Computed values

PBEsol on HSE06 geometries predicts that C on the O site neighboring Zn on the Al site in alpha-Al<sub>2</sub>O<sub>3</sub> (charge -1, spin 1, about C1 symmetry, nucleus: Al with 5 O at 1.86 to 1.97 Å and 1 C at 2.07 Å, 2.07 Å from the atom with the most spin) (remark: the isotropic part lacks core polarization) has an isotropic ²⁷Al hyperfine coupling a of 39.9 MHz and an axial ²⁷Al hyperfine coupling b (A∥ = a + 2b) of 5.69 MHz.
r2SCAN on HSE06 geometries gives Os on Al's site in wurtzite AlN in P63mc (charge -1, spin 1, about C3v symmetry, nucleus: Al with 4 N at 1.88 to 1.90 Å, 5.42 Å from the atom with the most spin, mean of 3 alike) (remark: the isotropic part lacks core polarization) an isotropic ²⁷Al hyperfine coupling a of 2.25 MHz and an axial ²⁷Al hyperfine coupling b (A∥ = a + 2b) of 0.20 MHz.